ωB97M-V with measured sublimation enthalpies run on reaction RuF5(gas) + 5/6 (CH3)2NNH2(gas) ⟶ Ru(solid) + 5/3 HCN(gas) + 5 HF(gas) (remark: this method missed its lab check) finished: reaction enthalpy at 298 K = -4.00 eV
ωB97M-V with measured sublimation enthalpies run on reaction MoOCl3(g) + Al(CH3)3(g) → Mo(s) + AlCl3(g) + CO(g) + 1/2 H2(g) + 2 CH4(g) (remark: this method missed its lab check) finished: reaction enthalpy at 298 K = -3.51 eV
CCSD(T) with measured sublimation enthalpies run on reaction Ir(MeCp)(cod)(g) + 9/4 CH3OH(g) → Ir(s) + 7 C2H4(g) + 9/4 CO(g), cod: 1,5-cyclooctadiene finished: reaction enthalpy at 298 K = 4.20 eV
ωB97M-V with measured sublimation enthalpies run on the reaction Rh(CH2CHCH2)(CO)2(g) + 3/2 HCOOH(g) → Rh(s) + 3/2 CO2(g) + 3/2 C2H2(g) + 2 CO(g) + 5/2 H2(g) (remark: this method missed its lab check) finished: reaction enthalpy at 298 K = 2.95 eV